First-principles data

formula  space group  system  method  remark  result
ordered AlP₀.₅Sb₀.₅  R3m  -  r2SCAN  without LO-TO splitting  ω_max(Γ) 419 1/cm
SnBi2S6  R3  +2% biaxial strain in the (0001) plane  PBE+D3(BJ)  -  lattice strain Δd/d0 of the (0001) planes -1.251 %
Cd₂SiGeO₆  R3  -  PET-MAD-S 1.6 (machine-learned potential)  -  elastic modulus C44 39.59 GPa; Hill-averaged Poisson ratio 0.344; speed of sound (longitudinal, polycrystalline) 6.490 km/s; polycrystalline shear wave velocity 3.163 km/s; ΘD (elastic) 478.4 K
wurtzite-stannite MgCu₂SiSe₄  -  -4.5% uniaxial strain along [100]  PET-OMat-S (machine-learned potential)  -  strain energy 9.563 meV atom⁻¹; uniaxial tensile stress (negative in compression) -2.946 GPa